HSE gives a substitutional Co impurity at the La site in hexagonal lanthana (charge 0, spin 2, about Cs symmetry) a net spin on all the Co atoms of 3.11 electrons, a net spin on all the La atoms of 0.02 electrons and a net spin on all the O atoms of 0.86 electrons.